First-principles data

[HISS] near-interfacial Si DB (three back bonds to O) with added F in a stack of SiO₂ on {0001}-oriented 4H-SiC, 4.6 Å into the amorphous SiO2 from interface 1, the Si face, (0001), of 4H-SiC against SiO2 (remark: one site in one model; the site was built around H, so may be tight; a lower structure may be missing; not checked against measurements): binding energy (positive if bound) relative to a free F atom (charge 0 before and after) = 7.05 eV, binding energy (positive if bound) relative to a free F atom (Fermi level at the VBM of 4H-SiC) = 4.64 eV, binding energy (positive if bound) relative to a free F atom (Fermi level at mid-gap of 4H-SiC) = 6.47 eV, binding energy (positive if bound) relative to a free F atom (Fermi level at the CBM of 4H-SiC) = 7.00 eV
[ωB97M-V//ωB97X-D3(BJ)] gas-phase ion-pair formation e⁻ + Sn(SiMe3)Cl3 → SnCl3⁻ + SiMe3⁺ + e⁻ (remark: not checked against measurements): thermochemical threshold energy at 0 K = 5.14 eV